DFT results

According to DFT-PBEsol, substitutional indium on the gallium site (InGa) in ThGa2 [I41/amd] (under +1.6% of biaxial strain in the (001) plane, 25% In) has a length of lattice vector a of 4.278 angstrom, a unit cell dimension c of 15.04 angstrom, an avg. dopant–NN distance (3 neighbors) of 2.548 angstrom and a change in average atomic volume of 4.177 %.
According to PBE+D3(BJ), NbWMo2S8 [Pmm2] has a length of lattice vector a of 3.189 angstrom, a lattice parameter b of 11.95 angstrom and a unit cell dimension c of 5.530 angstrom.
At the DFT-PBE level, MnNiSeTe [P3m1] shows a length of lattice vector a of 3.894 angstrom, a unit cell dimension c of 5.738 angstrom, a mass density of 7.055 g/cm^3, a mean nearest-neighbour (NN) spacing of 2.624 angstrom and a shortest interatomic distance of 2.607 angstrom.
Experiment gives ZnGa2O4 (Fd-3m) a = 8.328 Å (spinel) and a density of 6.1544 g/cm³. According to DFT-PBE, cubic spinel ZnGa2O4 has a length of lattice vector a of 8.448 angstrom, a mass density of 5.923 g/cm^3, a mean nearest-neighbour (NN) spacing of 2.004 angstrom and an average distance between Ga and its 6 nearest neighbours of 2.019 angstrom.
At the DFT-PBEsol level, Zn5S4Se [Cm] shows a length of lattice vector a of 12.70 angstrom, a lattice parameter b of 3.829 angstrom and a unit cell dimension c of 9.383 angstrom.
At the DFT-PBEsol level, substitutional chlorine on the sulfur site (ClS) (site 1 of 2) in Mg6S2Se3Te [P3m1] (1 in 6) shows a length of lattice vector a of 4.223 angstrom, a unit cell dimension c of 20.54 angstrom, an avg. dopant–NN distance (4 neighbors) of 2.676 angstrom and a change in average atomic volume of 1.799 %.
At the DFT-PBEsol level, substitutional indium on the germanium site (InGe) (site 4 of 5) in Ge5Si2C [P3m1] (20% In) shows a length of lattice vector a of 3.757 angstrom, a unit cell dimension c of 13.22 angstrom, a mean distance between the dopant and the closest atom of 2.188 angstrom and a change in average atomic volume of 4.056 %.
According to PBE+D3(BJ), NaLiNb2Br12 [Pc] has a length of lattice vector a of 6.552 angstrom, a lattice parameter b of 7.104 angstrom, a unit cell dimension c of 19.75 angstrom, a mass density of 4.244 g/cm^3, a mean nearest-neighbour (NN) spacing of 2.551 angstrom and a conventional unit cell angle β of 90.88 degrees.
According to PBE+D3(BJ), HfSSe [P3m1] has a length of lattice vector a of 3.660 angstrom, a unit cell dimension c of 5.913 angstrom, a mass density of 7.010 g/cm^3, a mean nearest-neighbour (NN) spacing of 2.583 angstrom and an average spacing between neighboring layers of 5.913 angstrom.
According to DFT-PBEsol, Pt4SiGe3 [Pm] has a length of lattice vector a of 5.709 angstrom, a lattice parameter b of 3.670 angstrom and a unit cell dimension c of 6.058 angstrom.
Experimentally, InAs (F-43m) has a = 6.06 Å (300 K) and a density of 5.672 g/cm³ (single crystal, 293 K). At the DFT-PBE level, zinc-blende InAs [F-43m] shows a length of lattice vector a of 6.190 angstrom, a mass density of 5.312 g/cm^3, a mean nearest-neighbour (NN) spacing of 2.681 angstrom and an average distance between As and its 4 nearest neighbours of 2.681 angstrom.
According to DFT-PBEsol, HfZr2TiN4 [I4/mmm] has a length of lattice vector a of 4.472 angstrom and a unit cell dimension c of 8.929 angstrom.
At the DFT-PBEsol level, an atomically thin sheet of B2PN shows a length of lattice vector a of 2.853 angstrom, a mean nearest-neighbour (NN) spacing of 1.558 angstrom, an out-of-plane distance between the outermost atoms of 0.000 angstrom, an average distance between N and its 3 nearest neighbours of 1.516 angstrom and an average distance between P and its 3 nearest neighbours of 1.806 angstrom.
According to DFT-PBEsol, substitutional chlorine on the oxygen site (ClO) (site 1 of 2) in BaZrO3 [I4/mcm] (1 in 18) has a length of lattice vector a of 5.927 angstrom, a unit cell dimension c of 8.652 angstrom, an avg. dopant–NN distance (2 neighbors) of 2.497 angstrom and a change in average atomic volume of 3.336 %.
At the DFT-r2SCAN level, Si2GeN4 [P1] shows a length of lattice vector a of 5.724 angstrom, a lattice parameter b of 7.881 angstrom and a unit cell dimension c of 7.915 angstrom.
At the DFT-PBE level, WMoAl6 [P-1] shows a length of lattice vector a of 3.683 angstrom, a lattice parameter b of 4.969 angstrom, a unit cell dimension c of 7.508 angstrom, a mass density of 6.008 g/cm^3, a mean nearest-neighbour (NN) spacing of 2.709 angstrom and an average distance between W and its 12 nearest neighbours of 2.790 angstrom.
At the DFT-PBE level, substitutional gallium on the tin site (GaSn) in SnSi4C5 [P3m1] (1 in 4) shows a length of lattice vector a of 3.174 angstrom, a unit cell dimension c of 13.15 angstrom, an avg. dopant–NN distance (4 neighbors) of 2.026 angstrom and a change in average atomic volume of -1.535 %.
According to DFT-PBEsol, substitutional antimony on the tin site (SbSn) (6-fold site) in Sn3GeSi2N8 [Imm2] (1 in 6) has a length of lattice vector a of 5.923 angstrom, a lattice parameter b of 6.183 angstrom, a unit cell dimension c of 8.495 angstrom, an avg. dopant–NN distance (6 neighbors) of 2.094 angstrom and a change in average atomic volume of 1.034 %.
At the DFT-PBEsol level, substitutional aluminum on the silicon site (AlSi) in Ge3Si [P3m1] (1 in 9) shows a length of lattice vector a of 3.959 angstrom, a unit cell dimension c of 6.563 angstrom, an avg. dopant–NN distance (4 neighbors) of 2.458 angstrom and a change in average atomic volume of 0.496 %.
As measured, CsCl (Fm-3m) has a = 7.11 Å (β (rock salt), above 730 K) and a density of 3.23 g/cm³ (halite type, high-temperature phase). According to DFT-PBEsol, rock-salt CsCl [Fm-3m] has a length of lattice vector a of 6.900 angstrom, a mass density of 3.404 g/cm^3, a mean nearest-neighbour (NN) spacing of 3.450 angstrom and an average distance between Cs and its 6 nearest neighbours of 3.450 angstrom.
At the rev-vdW-DF2 level, substitutional niobium on the tantalum site (NbTa) (next to 6 Te) in TaSeTe [P-6m2] (1 in 8) shows a length of lattice vector a of 3.537 angstrom, a unit cell dimension c of 13.51 angstrom, an avg. dopant–NN distance (6 neighbors) of 2.807 angstrom and a change in average atomic volume of -0.106 %.
At the DFT-PBE level, substitutional lanthanum on the strontium site (LaSr) in cubic perovskite SrFeO3 [Pm-3m] (14.3% La) shows a length of lattice vector a of 3.853 angstrom, an avg. dopant–NN distance (12 neighbors) of 2.679 angstrom and a change in average atomic volume of 0.053 %.
At the DFT-PBEsol level, a sheet of WZrS3Se shows a length of lattice vector a of 3.330 angstrom, a lattice parameter b of 5.892 angstrom, a mean nearest-neighbour (NN) spacing of 2.457 angstrom, an out-of-plane distance between the outermost atoms of 3.301 angstrom and an average distance between Se and its 3 nearest neighbours of 2.613 angstrom.
Experiment gives Cr3Ir (Pm-3n) a = 4.668 Å (A15). At the DFT-r2SCAN level, A15 Cr3Ir shows a length of lattice vector a of 4.605 angstrom.